Calculated properties

Within RPBE, volume diffusion of tin in copper (remark: the same calculation in r2SCAN missed its lab check) is found to have an activation energy for diffusion (including any defect formation energy) of 1.45 eV. Within r2SCAN meta-GGA, GB diffusion of Al in the Σ5 (310)[001] symmetric tilt GB of fcc Rh (remark: this method missed its lab check; may depend on the cell's width) is found to have an activation energy for diffusion along [001] (including any defect formation energy) of 2.14 eV, a minimum activation energy over directions, referenced to bulk diffusion of -1.33 eV and a minimum Q_gb plus segregation energy, relative to lattice diffusion of -1.47 eV. Within RPBE, Ti diffusion along the Σ7 (21-30)[0001] symmetric tilt grain boundary in hcp Ru (remark: the same calculation in r2SCAN missed its lab check; may depend on the cell's width) is found to have an activation energy for diffusion along [0001] (including any defect formation energy) of 2.68 eV, a minimum activation energy over directions, referenced to bulk diffusion of -2.05 eV and a minimum Q_gb plus segregation energy, relative to lattice diffusion of -2.98 eV.